With WC, we obtain for Ti substituting for In (4-fold site) in In2CS (P3m1) (under +1% of biaxial strain in the (0001) plane (on the ordered crystal's own axes), 1 in 18) (remark: doubtful: it includes the strain energy of another functional's geometry) an energy of substitution of -1.10 eV.
Calculations on the (001) surface plane of CrB-type VB (Cmcm) (5.9 Å film) with DFT-PBE yield a surface energy σ of 3.86 J/m2.
Calculations on monoclinic ordered Ge1.5Si1.5N4 (Cc) with PET-OMat-S (machine-learned potential) yield a compression modulus of 188 GPa.
Calculations on trigonal K2BiAsSnS6 (P3) with DFT (LDA) yield an average ε∞ of 7.191 and a directionally averaged long-wavelength refractive index of 2.682.
Calculations on B1 PbTe with PET-OMAD-S (machine-learned potential) yield a formation enthalpy of -0.37 eV atom⁻¹. In experiments on PbTe (Fm-3m), the formation enthalpy is -68.6 kJ/mol (cubic, 298 K).
Calculations on the (110) surface plane of tetragonal YScInN3 (I4mm) (7.0 Å film) with PET-OMat-S (machine-learned potential) yield a surface energy σ of 0.82 J/m2.
With PW91, we obtain for the (11-20) surface plane of trigonal BeZnO2 (P3m1) (8.9 Å film) an electron affinity of 3.35 eV.
With LAK, we obtain for the (11-20) surface plane of rhombohedral AlBAs2 (R3m) (12.8 Å film) a calculated band-gap energy of 0.54 eV.
With rSCAN, we obtain for rhombohedral LiBiO3 (R-3) a formation enthalpy of -1.35 eV atom⁻¹.
Calculations on orthorhombic Sc3TaO7 (C2221) with DFT-PBE yield a formation enthalpy of -3.27 eV atom⁻¹.
With EAM (force field), we obtain for orthorhombic Co2PtAl (Pmmm) an atomic volume of 13.2 Å³ per atom.
Calculations on a neutral vanadium monovacancy (site 3 of 3) in hexagonal NbVN2 (P-6) (36-atom cell) with DFT-PBEsol yield a density of states within about 0.4 eV of the Fermi energy of 0.315 states/eV per atom.